{"compound": "Au4Si", "space_group": "C222_1", "system": "(110) surface plane, 14.0 Å thick film", "method": "LDA", "calculated energy band gap [eV]": 0.00}
{"compound": "MgCd2S3", "space_group": "P-3m1", "method": "mTASK", "calculated energy band gap [eV]": 2.27}
{"compound": "In6Te4Se3S", "space_group": "P1", "method": "r2SCAN", "calculated energy band gap [eV]": 0.00}
{"compound": "TaW2Mo", "space_group": "Fm-3m", "method": "r2SCAN", "calculated energy band gap [eV]": 0.00}
{"compound": "BaHfAu2Ga2", "space_group": "P-6m2", "system": "(11-20) surface plane, 8.9 Å thick film", "method": "WC", "calculated energy band gap [eV]": 0.00}
{"compound": "Sn2PtS6", "space_group": "C2/m", "system": "two-dimensional (2D) nanosheet, 2L", "method": "r2SCAN+D3(BJ)", "calculated energy band gap [eV]": 1.71}
{"compound": "Zn2HfGeO6", "space_group": "R3", "method": "HSEsol", "calculated energy band gap [eV]": 4.52}
{"compound": "Zr8Au", "space_group": "I4/mmm", "system": "(100) surface, 9.6 Å film", "method": "HSE06", "calculated energy band gap [eV]": 0.00}
{"compound": "Hg2Zn8S2Te5Se3", "space_group": "C2", "method": "HSE06", "calculated energy band gap [eV]": 1.46}
{"compound": "CsRhSe2", "space_group": "P-3m1", "system": "(11-20) surface plane, 11.6 Å thick film", "method": "HISS", "calculated energy band gap [eV]": 1.48}
{"compound": "RhPSe", "space_group": "P213", "method": "HSE06", "calculated energy band gap [eV]": 1.86}
{"compound": "PdCo2Ge2", "space_group": "P4/mbm", "system": "(100) surface plane, 10.2 Å thick film", "method": "PBEsol+DMFT", "calculated energy band gap [eV]": 0.00}
{"compound": "MgZn2WN4", "space_group": "I-42m", "system": "(100) surface plane, 11.7 Å thick film", "method": "LDA", "calculated energy band gap [eV]": 0.29}
{"compound": "Ta4Rh5", "space_group": "I4/mmm", "system": "(100) surface plane, 16.8 Å thick film", "method": "PBEsol", "calculated energy band gap [eV]": 0.00}
{"compound": "SrPt2As2", "space_group": "P2_1/c", "system": "(001) surface plane, 13.3 Å thick film", "method": "r2SCAN", "calculated energy band gap [eV]": 0.00, "experimental value": "bulk SrPt2As2 (incommensurate orthorhombic variant of CaBe2Ge2 type): band gap 0 eV (a metal, no gap)"}
{"compound": "NbNi4", "space_group": "Imma", "system": "(001) surface, 18.3 Å film", "method": "PBEsol", "calculated energy band gap [eV]": 0.00}
{"compound": "CsHgFCl2", "space_group": "P2_1/m", "system": "(010) surface plane, 6.7 Å thick film", "method": "HSE06", "remark": "doubtful: the cells may differ in a second way, such as a distortion that only some of them made, so their differences needn't come from the stated change", "calculated energy band gap [eV]": 4.29}
{"compound": "Ga4AlP3Sb2", "space_group": "Cm", "system": "(010) surface, 8.1 Å film", "method": "HSE06", "calculated energy band gap [eV]": 1.59}
{"compound": "ZrSeTe", "space_group": "P6_3mc", "system": "two-dimensional (2D) nanosheet, 5L", "method": "r2SCAN+D3(BJ)", "remark": "doubtful: the gap is so narrow that the bands may be crossed or inverted", "calculated energy band gap [eV]": 0.03}
{"compound": "Ba2Sr6Ca", "space_group": "C2/m", "method": "HSEsol", "calculated energy band gap [eV]": 0.00}
{"compound": "HgTl2SnI4", "space_group": "C2/m", "system": "(010) surface plane, 9.3 Å thick film", "method": "HSE12s", "calculated energy band gap [eV]": 2.76}
{"compound": "Sr2OTe", "space_group": "Cmcm", "method": "HISS", "calculated energy band gap [eV]": 2.64}
{"compound": "Cd2Hg3S2Te3", "space_group": "R3m", "method": "r2SCAN+D3(BJ)+SOC", "remark": "doubtful: so small a gap may close between the k-points", "calculated energy band gap [eV]": 0.07}
{"compound": "Ni5SiSe2", "space_group": "I4/mmm", "system": "two-dimensional (2D) nanosheet, 3L", "method": "r2SCAN+D3(BJ)", "calculated energy band gap [eV]": 0.00}
{"compound": "PbCO2Cl", "space_group": "C2/m", "method": "HSE12s", "calculated energy band gap [eV]": 4.63}
{"compound": "MgNi5", "system": "film, in (010) orientation,, about 11 Å thick, with palladium in place of the outermost nickel", "method": "HSE06", "calculated energy band gap [eV]": 0.00}
{"compound": "Cd3HgSe4", "space_group": "Pmn21", "method": "PBEsol", "calculated energy band gap [eV]": 0.15}
{"compound": "Co5Pt4", "system": "film, in (110) orientation,, ~11 Å thick ({100} of the parent cubic lattice), outermost Co replaced by Fe", "method": "HSE06", "calculated energy band gap [eV]": 0.00}
{"compound": "K2VBr6", "system": "film, in (111) orientation,, ≈12-Å-thick layer, indices in the ordered crystal's lattice basis", "method": "PBEsol", "calculated energy band gap [eV]": 0.00}
{"compound": "SrPb2Se3", "space_group": "Immm", "method": "HSE06", "calculated energy band gap [eV]": 1.76}
{"compound": "Ba2MgGe2O7", "space_group": "P-421m", "method": "PBEsol", "calculated energy band gap [eV]": 3.71}
{"compound": "MgPd2Sb", "space_group": "Fm-3m", "system": "(110) surface, 9.1 Å film", "method": "HSE03+SOC", "calculated energy band gap [eV]": 0.00}